Q: What does r²SCAN+rVV10 give for the point defect Fe(Cu) in kapellasite (H6Cu3ZnO6Cl2) (substitution level 1/6)?
A: The net μ_spin per cell is 9 μ_B and the largest single-site spin moment (m_max) is 3.721 μ_B.

Task: estimate the r2SCAN result for the (010) surface of Sc3Sb2Te (#12) (12.3 Å thick film).
Answer: WF 4.01 eV

Task: estimate the PET-OMAD-S (machine-learned potential) result for the neutral point defect V(Cu) (site 4 of 5) in SrZrCu10 (#47) (24-site supercell, all Δμ = 0 relative to the elemental phases).
Answer: ΔE_f 0.82 eV

Q: What does r2SCAN give for BaSrMn2F12 (#166)?
A: The atomic volume is 13.0 Å3/atom.

Q: What does PET-MAD-S 1.6 (machine-learned potential) give for the point defect N(C) in Hf4C2SbTe (#187) (substitution level 1/8)?
A: The ΔE_sub is -0.98 eV.

Task: estimate the HSE06 result for the point defect Hf(Zr) in ZrNi2Si2 (#129) (substitution level 1/8).
Answer: DOS within ~0.4 eV of E_F 0.311 states/eV per atom

Q: What does PBEsol give for the neutral point defect As(Sb) (site 1 of 3) in In3AlAsSb3 (#156) (32-site supercell, all Δμ = 0 relative to the elemental phases)?
A: The ΔE_f is -0.26 eV.

Task: estimate the vdW-DF3-opt1 result for a neutral C vacancy (site 1 of 2) in Hf4Ti2Al3C3 (C2/c) (24-atom cell).
Answer: DOS within ~0.4 eV of E_F 0.481 states/eV per atom

Task: estimate the HISS result for the (100) surface of YScAg4 (#65) (5.1 Å thick film) (remark: doubtful: it includes the strain energy of another functional's geometry).
Answer: surface energy 1.06 J/m2

Task: estimate the HSE06 result for a thin (11-20)-oriented layer of MgScIr2Ga2 (~9 Å thick, outermost Ga replaced by Al).
Answer: calculated energy band gap 0.00 eV

Task: estimate the r2SCAN result for the (11-20) surface of Nb4B2SnAs (#187) (8.3 Å thick film).
Answer: DOS within ~0.2 eV of E_F 0.528 states/eV per atom

Q: What does SOGGA give for the (110) surface of ScCu2Al (Fm-3m) (8.7 Å film)?
A: The surface energy is 1.76 J/m2.

Task: estimate the MACE-MPA-0 (machine-learned potential) result for Sn5GeSi2C4 (P1).
Answer: K_0 63 GPa

Q: What does GW (G0W0 from r²SCAN) give for the point defect Hg(Cd) (site 4 of 4) in MgCd4S3Se2 (#8) (substitution level 1/16)?
A: The calculated widest band gap in the vicinity of the Fermi level is 1.958 eV and the calculated ε(lowest unoccupied) − ε(highest occupied) is 1.958 eV.

Q: What does PBEsol give for the (11-20) surface of PbS (#194) (4.1 Å thick film)?
A: The electron affinity is 3.40 eV.
In experiments on PbS (Fm-3m), the electron affinity is 4.6 eV (300 K).

Task: estimate the HSE06 result for Cu4Sn3Bi (#25).
Answer: E_form 0.02 eV per atom